{"compound": "TiAl (titanium aluminide)", "space_group": "P4/mmm, no. 123", "system": "O interstitial, at 1 bar O2, assuming no compound formation", "method": "r²SCAN+rVV10 on rescaled r²SCAN geometries", "remark": "not checked against measurements; run without spin, though r2SCAN would give the crystal moments; beyond the dilute limit, so only a formal value", "base-10 logarithm of the solid solubility of oxygen at 100 °C in atoms per matrix atom": 46.0, "base-10 logarithm of the solid solubility of oxygen at 400 °C in atoms per matrix atom": 23.4, "base-10 logarithm of the solid solubility of oxygen at 800 °C in atoms per matrix atom": 13.0}
{"compound": "IrSi (iridium monosilicide)", "space_group": "Pnma, no. 62", "system": "O interstitial, at 1 bar O2, assuming no compound formation", "method": "DFT (r2SCAN)", "remark": "not checked against measurements", "base-10 logarithm of the solid solubility of oxygen at 100 °C in atoms per matrix atom": -6.4, "base-10 logarithm of the solid solubility of oxygen at 400 °C in atoms per matrix atom": -5.6, "base-10 logarithm of the solid solubility of oxygen at 800 °C in atoms per matrix atom": -5.2}
{"compound": "Zr (zirconium)", "space_group": "P6_3/mmc, no. 194", "system": "O trapped at a vacancy, vacancies in thermal equilibrium, O2 partial pressure of 1 bar, neglecting compound formation", "method": "RPBE on rescaled r²SCAN geometries", "remark": "not checked against measurements; a site further from the vacancy may bind it more; beyond the dilute limit, so only a formal value", "base-10 logarithm of the solid solubility of oxygen at 100 °C in atoms per matrix atom": 37.6, "base-10 logarithm of the solid solubility of oxygen at 400 °C in atoms per matrix atom": 19.2, "base-10 logarithm of the solid solubility of oxygen at 800 °C in atoms per matrix atom": 10.7}
{"compound": "Ti2AlC", "space_group": "P6_3/mmc, no. 194", "system": "O interstitial, at 1 bar O2, assuming no compound formation", "method": "RPBE on rescaled r²SCAN geometries", "remark": "not checked against measurements; beyond the dilute limit, so only a formal value", "base-10 logarithm of the solid solubility of oxygen at 100 °C in atoms per matrix atom": 39.0, "base-10 logarithm of the solid solubility of oxygen at 400 °C in atoms per matrix atom": 19.3, "base-10 logarithm of the solid solubility of oxygen at 800 °C in atoms per matrix atom": 10.2}
{"compound": "NiAl (nickel monoaluminide)", "space_group": "Pm-3m, no. 221", "system": "O interstitial, in equilibrium with H2O and H2 at 1 bar each, compound phases excluded", "method": "RPBE on rescaled r²SCAN geometries", "remark": "not checked against measurements", "base-10 logarithm of the solid solubility of oxygen at 100 °C in atoms per matrix atom": -27.5, "base-10 logarithm of the solid solubility of oxygen at 400 °C in atoms per matrix atom": -15.5, "base-10 logarithm of the solid solubility of oxygen at 800 °C in atoms per matrix atom": -9.8}
{"compound": "NbAl3", "space_group": "I4/mmm", "system": "interstitial O, under 1 bar of O2, if no compound forms", "method": "DFT (r2SCAN)", "remark": "not checked against measurements; beyond the dilute limit, so only a formal value", "base-10 logarithm of the solid solubility of oxygen at 100 °C in atoms per matrix atom": 16.5, "base-10 logarithm of the solid solubility of oxygen at 400 °C in atoms per matrix atom": 7.1, "base-10 logarithm of the solid solubility of oxygen at 800 °C in atoms per matrix atom": 2.8}
{"compound": "TiAlN2", "space_group": "I4_1/amd, no. 141", "system": "O interstitial, O on the N site with the host atom pushed off it, p(H2O) = p(H2) = 1 bar, assuming no compound formation", "method": "DFT (r2SCAN)", "remark": "not checked against measurements", "base-10 logarithm of the solid solubility of oxygen at 100 °C in atoms per matrix atom": -40.5, "base-10 logarithm of the solid solubility of oxygen at 400 °C in atoms per matrix atom": -23.4, "base-10 logarithm of the solid solubility of oxygen at 800 °C in atoms per matrix atom": -15.3}
{"compound": "W", "space_group": "Im-3m", "system": "O trapped at a vacancy, vacancies in equilibrium, under 1 bar each of H2O and H2, if no compound forms", "method": "PBEsol on rescaled r²SCAN geometries", "remark": "not checked against measurements", "base-10 logarithm of the solid solubility of oxygen at 100 °C in atoms per matrix atom": -46.5, "base-10 logarithm of the solid solubility of oxygen at 400 °C in atoms per matrix atom": -26.3, "base-10 logarithm of the solid solubility of oxygen at 800 °C in atoms per matrix atom": -16.8}